Ni₇Al (I4/mmm, #139) was studied in SevenNet-l3i5 (machine-learned potential), where its elastic tensor component C44 equals 111.0 GPa, its Poisson's ratio (Hill) equals 0.332, its speed of sound (longitudinal, polycrystalline) equals 5.944 km/s, its transverse wave speed cT in a polycrystalline solid equals 2.979 km/s and its Debye temperature from elastic constants equals 447.6 K. Within SOGGA, CaAg6Ge2 (P4/mmm) (+2% biaxial strain in the (001) plane) is found to have a density of states within about 0.2 eV of the Fermi energy of 0.269 states/eV per atom, an elastic strain energy of 3.542 meV/atom and a mean in-plane stress σ∥ (positive = tensile) of 1.607 GPa.